DFT results

Within SevenNet-0 (machine-learned potential), Co2Ag2Ir3 in Cm (-1.6% biaxial strain in the (001) plane) is found to have a volume of 15 Å³/atom.
skippenite (Bi2Se2Te) in R-3m (+3.6% uniaxial strain along [0001]) was studied in r²SCAN+D3(BJ), where its onset of strong absorption (10 per μm) equals 1.562 eV, its reflectance at 589 nm equals 56.05 %, its refractive index at 589 nm equals 5.851, its extinction coefficient at 589 nm equals 2.513, its refractive index at 193 nm equals 1.000 and its extinction coefficient at 193 nm equals 1.543.
wollastonite-type calcium metagermanate was studied in DFT-LDA, where its calculated band gap equals 3.5 eV.
Within evGW@r²SCAN, Mo2ReTe8V in Imm2 ((010) in-plane biaxial strain of +2%, no out-of-plane cell relaxation) is found to have a calculated band gap of 0.7 eV.
Within MS2, C5CrHfTi3 in R3m (remark: doubtful: the average over energy may be far from the value at the Fermi level itself, and can even change the other way) is found to have a density of states within about 0.2 eV of the Fermi level of 0.317 states/eV per atom.
Within HSE06+BSE, Mg3P2O8 in Cmce (+2% biaxial strain in the (001) plane) is found to have a binding energy of the lowest direct exciton of 0.872 eV and a refractive index at 589 nm with excitons of 1.707. When unstrained Mg3P2O8 (farringtonite, P21/c) is measured, the refractive index is 1.544 (at 589 nm, middle principal value, natural mineral).
Within N12, BeCu3O4 in P-43m (remark: doubtful: the cell is unstable against strain in DFT) is found to have a longitudinal speed of sound in a polycrystal of 6.569 km/s, a transverse speed of sound in a polycrystal of 3.079 km/s and an elastic Debye temperature of 481.8 K.
Within MACE-MPA-0 (machine-learned potential), Sc2ZrCo3 in P4/mmm is found to have a volume of 16 Å³/atom.
BaNiO5PdY in P4mm (constrained to the BaYCuNiO5 lattice) was studied in vdW-DF, where its density of states within about 0.2 eV of the Fermi level equals 0.263 states/eV per atom.
Within rVV10, C8H20Cu2I2N4S4 in P-1 (at 2 GPa) is found to have a calculated band gap of 1.9 eV.
Within r2SCAN meta-GGA, F9GaSc2 in P-3m1 (under uniaxial strain of -1.2% in the [0001] direction) (remark: doubtful) is found to have a hole mass (harmonic mean over directions) of 3.184 m_e.
C2N3Ti4V in R3m was studied in revTPSS, where its reflectance at 589 nm equals 41.85 %, its refractive index at 589 nm equals 2.150, its extinction coefficient at 589 nm equals 2.206, its refractive index at 193 nm equals 2.041 and its extinction coefficient at 193 nm equals 2.194.